First-principles data

Ti(CH3)Cl3 adsorbed on N/Ti-terminated TiN(100) by RPBE//rev-vdW-DF2 (remark: the same calculation in rev-vdW-DF2 missed its lab check) → adsorption energy (negative if bound) -1.63 eV, formation energy (against Ti(s), CH4(g), HCl(g) and H2(g)) -4.45 eV